Simulation summary

Within r2SCAN+rVV10//rev-vdW-DF2, Si2Cl6 adsorbed on Si-terminated tetragonal MoSi2(112) precovered with 6.5 Cl per nm² (1.24 nm² cell) (remark: the same calculation in rev-vdW-DF2 missed its lab check on clean surfaces; the surface itself rearranges; may include a further rebuilding of the surface) is found to have an adsorption energy ΔE_ads (exothermic negative) of -0.53 eV and a coverage-induced change in adsorption energy from the clean surface (positive if weaker) of 0.06 eV.

Within r2SCAN ΔSCF on HSE06 geometries, an added F atom (bonded to 2 Ga at 1.84 to 2.03 Å with an angle of 136°; 1.7 Å into the amorphous InGa3Zn2O8 from the interface) at an O vacancy with added 2 F (charge 0; 1.4 Å into the amorphous InGa3Zn2O8 from the interface) in a stack of HfO₂ on InGa₃Zn₂O₈ (both amorphous) (remark: atoms' shifts narrowly missed their lab check; one small model of the interface; includes a wider rearrangement of the stack) is found to have a F 1s core-electron binding energy (CEBE) relative to Ev of amorphous InGa₃Zn₂O₈, after one-point calibration to experiment of 683.64 eV.

an unsupported 6-cation-layer (111) slab cleaved from ferroelectric o-HfO₂ (Pca21) (polar axis c, with 1 × (OH⁻ added on the positive face and H⁺ added on the negative face), doped with 1 Al for Hf and 1 interstitial H per 45 Å² cell, dopants in the outermost cation layer at the polarization's negative face) was studied in LDA on r2SCAN+rVV10 geometries (remark: not checked against measurements; includes a lasting rearrangement of the host; sensitive to the arrangement of H), where its ΔE_vac(doped) − ΔE_vac(undoped) with ΔE_vac taken as positive minus negative polar face equals -0.74 eV.

CoH(PF₃)₄* dissociation to Co(PF₃)₄* and H* on the Co/Si-terminated CoSi(100) surface with 14.1 preadsorbed Si atoms per nm² (1.56 nm² of surface per periodic cell) was studied in harmonic transition-state theory on optB88-vdW//rev-vdW-DF2 (remark: the same calculation in rev-vdW-DF2 missed its lab check on clean surfaces' barriers; the surface itself rearranges; may be too fast, as any rise to the separated fragments isn't counted), where its 200 °C forward rate constant, log10(k/s⁻¹) equals 12.5, its 300 °C forward rate constant, log10(k/s⁻¹) equals 12.6, its 400 °C forward rate constant, log10(k/s⁻¹) equals 12.7 and its log10 of the reactive sticking coefficient at 300 °C equals 0.0.

the gas-phase protonolysis SiI(CH₃)₂(N(CH₃)₂) + HI → SiI₂(CH₃)(N(CH₃)₂) + CH₄ was studied in ωB97X-D3(BJ), where its reaction entropy ΔSr (298 K, 1 bar) equals -2.1 J/(mol K) and its vibrational zero-point term in ΔrH equals 8.8 kJ/mol.

Within r2SCAN+rVV10//rev-vdW-DF2, the reaction Ni(CO)3* → Ni(CO)2* + CO* on Ni(111) (remark: this method puts whole depositions too far uphill) is found to have a surface reaction energy ΔE, each adsorbate in its own cell of 0.09 eV.

V_Mo in the near-interface region of amorphous SiO₂ on a MoS₂ monolayer (3.1 Å into monolayer MoS₂ from interface 1, site bonded to 6 S) was studied in r2SCAN+rVV10 (remark: one site in one model; one charge is only metastable; includes a wider rearrangement of the stack; the carrier is trapped on other atoms nearby; not converged with the cell's size; a broken-symmetry spin state; the same calculation in HSE06 missed its lab check), where its (-2/-3) charge transition level above the VBM of monolayer MoS₂ equals 2.01 eV.

Co on Zr's site in monoclinic ZrO2 (P21/c) (charge -2, spin 3/2, about C1 symmetry, nucleus: O with 3 Zr at 2.10 to 2.22 Å and 1 Co at 2.25 Å, 2.25 Å from the atom with the most spin) was studied in DFT-HSE06, where its ¹⁷O HFC principal value Aii (lowest in magnitude) equals -6.37 MHz, its intermediate-magnitude principal value of the ¹⁷O hyperfine tensor equals -6.55 MHz, its largest-magnitude principal value of the ¹⁷O hyperfine tensor equals -13.3 MHz and its A_iso^core(¹⁷O) equals 1.20 MHz.

Within DFT-r2SCAN, an In atom (bonded to 6 O; 2.67 Å from the defect) at interstitial H (charge -1; as a hydroxyl; nearest metals In at 2.7 Å, In at 2.8 Å, Zn at 2.9 Å, In at 3.2 Å and In at 3.3 Å) in amorphous indium gallium zinc oxide with an atomic ratio of In:Ga:Zn = 10:1:1 (remark: such values missed their lab check, which had only other elements; a learned potential made the glass; it may ionize in a larger cell; metals trap two of the electrons, and in HSE06 such forms are almost never as stable as charge +1) is found to have a C_Q(¹¹⁵In) of 183 MHz and an asymmetry parameter of the nuclear quadrupole interaction of 0.66.

Within RPBE//rev-vdW-DF2, dissociation of Ir(acac)(CO)₂* into Ir(CO)₂* and acac* on Ir(111) holding 11.2 Al adatoms per nm² (1.61 nm² cell, acac: acetylacetonate) (remark: the surface itself rearranges; the layer rearranges into a higher form than its reference, and a lower one may exist; the search may have missed a lower arrangement of the layer; no saddle was found on the path; it binds differently on the clean surface) is found to have a gas-referenced peak energy of the proposed pathway relative to that on the bare surface of -2.24 eV.

Within r2SCAN+rVV10//rev-vdW-DF2, the reaction H2O* + O* → 2 OH* on Ru/Si-terminated CsCl-type RuSi(110) precovered with 14.4 Si per nm² (0.97 nm² of surface per periodic cell) (remark: the same calculation in rev-vdW-DF2 missed its lab check on clean surfaces' barriers; the surface itself rearranges; it binds differently on the clean surface) is found to have a TS energy shift, covered minus clean surface, gas-referenced of -0.85 eV.

An O atom (bonded to 2 Ga and 1 Zn; 2.46 Å from the defect) at interstitial H (charge -1; as H on metal; nearest metals Zn at 1.6 Å, Ga at 1.8 Å, Zn at 2.4 Å, Ga at 3.0 Å and Zn at 3.1 Å) in amorphous Ga-Zn-O with Ga:Zn = 1:1 was studied in DFT-r2SCAN (remark: not checked against measurements; a learned potential made the glass; usually not the lowest form at this charge; without the cell's charged background, about 0.2 eV higher per unit of positive charge; with the core hole its sign may differ), where its initial-state oxygen 1s core-electron binding energy minus its mean value in the film without defects equals -0.14 eV and its defect-induced initial-state shift in the O 1s binding energy of the same atom equals -0.41 eV.

An In atom (bonded to 6 O at 2.10 to 2.35 Å) in amorphous In-Ga-O with In:Ga = 2:1 (defect-free quenched configuration #7) was studied in LAK on r2SCAN geometries (remark: such values missed their lab check, which had only other elements; a learned potential made the glass), where its C_Q(¹¹⁵In) equals -225 MHz.

Within r2SCAN+rVV10, the reaction Zn-O + CH3OH → Zn-OCH3 + H-O of one molecule with one Zn-O bond in amorphous phase of InGaZnO₄ (at one 2.05 Å bond picked for a low transition state, with the attacked Zn bonded to 4 O, and the leaving O to 2 Ga and 2 Zn at angles of 99°, 113° and 126° to the bond, before the molecule comes) (remark: a learned potential made the glass) is found to have a Bader charge on Zn at the site of attack of 1.31 e and a Bader charge of the leaving oxygen of -1.29 e.

Within r2SCAN on HSE06 geometries, the (Zn_Sn + N_O) complex in rutile tin dioxide (charge +2, spin 1/2, about C1 symmetry, nucleus: O with 1 N at 1.36 Å and 2 Sn at 2.21 to 2.26 Å, 1.36 Å from the atom with the most spin) is found to have a ¹⁷O nuclear quadrupole coupling e²Qq/h of -12.1 MHz and a net unpaired spin inside the atomic Voronoi polyhedron of 0.083 electrons.

Within rev-vdW-DF2, the decomposition of chemisorbed or physisorbed AlCl₃F to surface-bound AlCl₂F and Cl on Al/Ru-terminated RuAl(110) is found to have a length of the breaking Al-Cl bond in the transition state of 2.42 angstrom, a ν‡ (magnitude of the imaginary frequency, fixed slab) of 82 cm⁻¹, a Bader charge on the adsorbate in the transition state (net) of -0.66 e and a change in forward activation energy on including zero-point energy of -0.02 eV.